First-principles data

r2SCAN+rVV10 predicts that the etch step (*O)2(*SiH)SiF + HF(g) → (*O)2SiF2 + *SiH2 (HF breaking the Si-Si dimer bond; O inserted in two of its back bonds) on Si(100) 2×1 with both atoms of every dimer bearing one H (periodic surface cell, 1.18 nm² in area) (remark: not checked against measurements) has an E_ads before reaction (negative = bound) of -0.30 eV and a ΔE from the separated reactants to the product of -1.99 eV.